compound  symmetry  theory  result
Sc6Sb5Se  C2/m, No. 12  r2SCAN+rVV10  shear modulus of elasticity 45 GPa; modulus of elasticity 113 GPa
(100) SrYMgTaO6 surface  P2_1, No. 4  DFT-r2SCAN  specific surface energy 1.4 J/m^2